{"formula": "Y2Ni12Si7", "sg": "P-6", "case": "(21-31) surface, no spin", "xc": "r2SCAN", "surface energy [J/m2]": 1.92}
{"formula": "Nd2Ni2In", "sg": "P4/mbm", "case": "(201) surface, no spin", "xc": "r2SCAN", "surface energy [J/m2]": 1.04}
{"formula": "triclinic LiCdBO₃", "sg": "P1̄", "xc": "r²SCAN+rVV10", "shear modulus [GPa]": 35, "Young's modulus [GPa]": 93}
{"formula": "orthorhombic intermetallic Mg₅Au₂Cd₄", "sg": "Pbam", "case": "neutral vacancy on the Mg sublattice", "xc": "r2SCAN", "change of the net moment by a vacancy [μB]": 0.00}